First-principles data

At the r2SCAN+rVV10 level, tetragonal (P42/nmc) Hf0.5Zr0.5O2 with Se on 6.25% of the anion sites (stress-free, one quasi-random Hf16Zr16O60Se4 cell) (remark: the tetragonal cell is distorted, and is tetragonal only on average) shows a mean Z* of Hf of 5.27 e, a mean Z* of Zr of 5.36 e, a mean Z* of O of -2.72 e and a mean Z* of Se of -1.74 e.